DFT results

PBEsol predicts that FePb₂TaO₆ (iron lead tantalum oxide) (C2/m) has an atomic volume of 12.7 Å3/atom.
PBE gives cubic perovskite barium zirconium oxide an ε(0) of 78.0. In the lab, it shows a static permittivity of 43 (cubic perovskite).
PW91 predicts that SnCuO₂ (tin copper oxide) (P4/nmm) (remark: doubtful: it includes the strain energy of another functional's geometry) has a heat of formation of -0.85 eV per atom.
PBE predicts that rocksalt scandium(III) nitride has a near-Fermi-level density of states (DOS, window half-width ≈ 0.2 eV) of 0.022 states/eV per atom, an isotropic shear modulus μ (Hill approximation) of 152.6 GPa, a Young's modulus (Voigt–Reuss–Hill average) of 363.1 GPa, a C11 of 373.2 GPa, a C12 of 105.8 GPa and a C44 of 166.7 GPa.